According to one-shot HSE06 on r²SCAN+rVV10 orbitals and geometries, a free-standing (101) film of 8 cation layers cut from polar orthorhombic (Pca21) HfO2 (polar axis c, at +3% biaxial strain, with 1 × (OH⁻ added on the positive face and H⁺ added on the negative face) per 39 Å² cell) (remark: not checked against measurements; sensitive to the arrangement of H; the k-mesh can miss a band edge) has an ionization potential E$_{vac}$ − E$_{VBM}$ at the positively polarized surface of 7.81 eV, an IP (P⁻ surface) of 6.05 eV, a depth of the conduction band minimum below the vacuum level of the positive polar face of 3.17 eV, an electron affinity of the negative polar surface of 1.42 eV and a theoretical bandgap (counting any surface states) of 4.63 eV.
At the one-shot HSE06 on r²SCAN+rVV10 orbitals and geometries level, a freestanding (011)-oriented monoclinic ZrO$_{2}$ (P21/c) thin film with a thickness of 8 cation layers (peroxo groups on both surfaces from 3 additional O per 38 Å² on each) (remark: not checked against measurements; the k-mesh can miss a band edge) shows an E$_{vac}$ − E$_{VBM}$ averaged over both surfaces of 7.92 eV, an electron affinity averaged over both surfaces of 2.96 eV and a theoretical bandgap (counting any surface states) of 4.96 eV.
According to r²SCAN+rVV10, a freestanding (011)-oriented monoclinic Hf$_{0.5}$Zr$_{0.5}$O$_{2}$ (P21/c) thin film with a thickness of 10 cation layers (Hf planes alternating with Zr planes, no capping or adsorbates) (remark: the same calculation in HSE06 missed its lab check; the k-mesh can miss a band edge) has an ionization energy (IE) from the bulk VBM to the mean vacuum level of the two faces of 6.31 eV.